DFT results

| Crystal | Symmetry | Case | Functional | Remark | Result | lab value |
|---|---|---|---|---|---|---|
| Ba$_2$SrWO$_6$ | C2/m | - | DFT (r2SCAN) | - | mass density 6.73 g/cm^3; energy relative to competing phases -37 meV per atom; cohesive energy E$_c$ 6.08 eV/atom | - |
| InSiSe3 | P-31m | - | hybrid DFT (HSE06) | - | computed E$_{gap}$ 1.63 eV | - |
| Zr$_2$CoGa$_8$ | P4/mmm | (112) surface, ISPIN = 1 | DFT (r2SCAN) | - | specific surface energy 1.04 J/m^2 | - |
| Ce$_3$Pt$_3$Sb$_4$ | I$\bar{4}$3d | - | phonons at Γ and the response to a field (r2SCAN+rVV10) | - | AMSET input static dielectric constant ε$_0$ 48.7; effective PO phonon energy ħω_PO 14 meV | - |
| MgSb | P4/nmm | - | DFT (r2SCAN) | - | cell volume per atom 25.6 Å³/atom | - |
| Pr$_2$Ga$_2$Ge | Cmcm | - | DFT (r2SCAN) | 4f levels left out | computed E$_{gap}$ 0.00 eV | - |
| Ba$_2$Ca$_2$Sb$_2$O | I4/mmm | - | hybrid DFT (HSE06) | - | highest Γ-point phonon frequency without LO–TO splitting (HSE06) 295 cm^-1; Raman scattering efficiency of the strongest peak above 50 cm⁻¹ (HSE06) 741.9 10⁻⁹ per cm and steradian; sum of HSE06 scattering efficiencies of all Raman peaks above 50 cm⁻¹ excluding longitudinal optical phonons 1075.3 10⁻⁹ per cm and steradian; area of the most intense Raman band as a percentage of the total spectral area (HSE06) 69 %; position of the strongest Raman peak (HSE06) 109 cm^-1 | - |
| AlSiO$_3$ | P$\bar{3}$1m | - | Boltzmann equation in r2SCAN | - | proportion of κ$_L$ due to wave-like phonon tunnelling at 300 K (Boltzmann equation, r2SCAN) 1.02 %; maximum-to-minimum directional phonon thermal conductivity ratio at 300 K from the r²SCAN functional 1.5; r2SCAN phonon thermal conductivity κ$_{ph}$ in the direction of poorest heat conduction at 300 K 45.72 W/m-K; mean relative phonon linewidth at 300 K (r2SCAN) 0.5 %; lattice thermal conductivity (κ$_{xx}$ + κ$_{yy}$ + κ$_{zz}$)/3 at 300 K (r2SCAN, BTE) 61.02 W/m-K | - |
| Gd$_2$Fe$_{17}$C$_3$ | R$\bar{3}$m | - | DFT (r2SCAN) | - | max. atomic moment 7.07 Bohr magnetons; magnetization 1.17 T; magnitude of the spin polarization at the Fermi level 28 %; lowest energy among non-FM spin configurations, referenced to FM -30 meV per magnetic atom | - |
| cubic spinel CoFe$_2$O$_4$ | - | - | DFT (r2SCAN) | - | mass density 5.29 g/cm^3; energy relative to competing phases 47 meV per atom; cohesive energy E$_c$ 5.15 eV/atom | density 5.29 g/cm³ (inverse spinel, 298 K, X-ray density) |
| K4GeSe4 | Pnma | - | r2SCAN, of the electrons alone, at long wavelengths | - | birefringence δ 0.022; refractive index 1.940 | - |
| PtSi | P2$_1$2$_1$2$_1$ | - | DFT (r2SCAN) | - | bulk modulus B$_0$ 178 GPa | - |
| Cu$_2$TcBr$_6$ | P2$_1$/c | - | DFT (r2SCAN) | - | G-modulus 15 GPa; E 39 GPa | - |
| BaRh6B4 | P6/mmm | - | DFT (r2SCAN) | - | cell volume per atom 14.4 Å³/atom | - |
| Ca$_2$La$_2$MgTi$_3$O$_{12}$ | P1 | - | an optimally tuned hybrid (PBE-based) | - | tuned short-range exact-exchange mixing parameter 24.8 %; Wannier spread Ω of the orbital used for tuning 1.46 Å² | - |
| HoTi2Ga4 | I4/mmm | - | DFT (r2SCAN) | - | cell volume per atom 17.5 Å³/atom | - |
| BaIn$_2$Sb$_4$ | Pnma | (001) surface | r2SCAN+rVV10 | - | ionisation energy 3.38 eV | - |
| Ni$_3$RhSi$_4$ | Pmn2$_1$ | - | DFT (r2SCAN) | - | mass density 6.52 g/cm^3; energy relative to competing phases -2 meV per atom; cohesive energy E$_c$ 5.33 eV/atom; total DOS at the Fermi energy 0.24 per eV per atom | - |
| SrMg$_2$As$_2$ | P$\bar{3}$m1 | (0001) surface | r2SCAN+rVV10 | - | specific surface energy 0.82 J/m^2 | - |
| Mg$_{14}$HgCdO$_{16}$ | P4/mmm | - | hybrid DFT (HSE06) | - | net spin moment 0.00 μB/atom | - |
| Fe2Co5Si | Pbam | - | DFT (r2SCAN) | - | mass density 8.21 g/cm^3; energy relative to competing phases 91 meV per atom; cohesive energy E$_c$ 4.88 eV/atom; total DOS at the Fermi energy 0.53 per eV per atom | - |
| Mg$_2$Ir$_6$B | Fm$\bar{3}$m | - | DFT-PBEsol | - | cell volume per atom 13.8 Å³/atom | - |
| Ga₆Fe₆Tb | Immm, #71 | - | DFT (r2SCAN) | - | mass density 8.19 g/cm^3; energy relative to competing phases -6 meV per atom; total DOS at the Fermi energy 0.41 per eV per atom | - |
| Ca$_5$Si$_7$ | Cmcm | - | vdW-DF-cx | - | mass density 2.54 g/cm^3; energy relative to competing phases 26 meV per atom; total DOS at the Fermi energy 0.47 per eV per atom | - |
| Sc$_2$OsPb | P4/mmm | - | r2SCAN+rVV10 | - | G-modulus 41 GPa; E 108 GPa | - |
| Y$_2$SiSe | Cmcm | - | DFT (r2SCAN) | - | r2SCAN resistivity of a square wire of width 8 nm at 300 K, including any spin-orbit correction 43.9 μΩ cm; Drude relaxation time at 300 K (r2SCAN, with any spin-orbit correction) 13.8 fs; r2SCAN Ziman electron-phonon resistivity at 77 K, SOC-corrected where applicable 5.62 μΩ cm; ħω_p (r²SCAN) 3.04 eV; d ln ρ$_e$-ph/dT at T = 300 K (r2SCAN, SOC-corrected where applicable) 0.367 % per K; ratio of worst-direction to best-direction resistivity in r2SCAN, after any SOC correction 2.09 | - |
| Zr$_5$Sn$_2$C$_3$ | R$\bar{3}$m | - | DFT (r2SCAN) | - | cell volume per atom 17.1 Å³/atom | - |
| MgCu2-type LaAl$_2$ | - | - | first-order quasi-harmonic phonons in HSE06 (with r2SCAN's k-mesh correction) | - | V(300 K) from first-order QHA with HSE06 22.81 Å³/atom; fraction of the positive contribution to thermal expansion canceled by modes with negative Grüneisen parameters at 300 K (HSE06) 0.00 % | - |
| ZrNbRh$_6$ | P6$_3$/mmc | (10$\bar{1}$1) surface | DFT (r2SCAN) | - | specific surface energy 2.48 J/m^2 | - |
| rhombohedral C60 polymer (C) | R$\bar{3}$m | - | Boltzmann equation in r2SCAN+rVV10 | - | proportion of κ$_L$ due to wave-like phonon tunnelling at 300 K (Boltzmann equation, r2SCAN) 0.20 %; mean phonon Γ/ω at 300 K (r2SCAN BTE) 0.13 %; average κ$_{lat}$ (r2SCAN+vdW, 300 K) 143.4 W/m-K | C (diamond, Fd-3m): thermal conductivity 2000 W/(m K) (type I) |
| CuHgInTe3 | C2221 | (510) surface | DFT (r2SCAN) | - | specific surface energy 0.30 J/m^2 | - |
| Ti4CuN2 | Cmcm | - | DFT (r2SCAN) | - | G-modulus 122 GPa; E 305 GPa | - |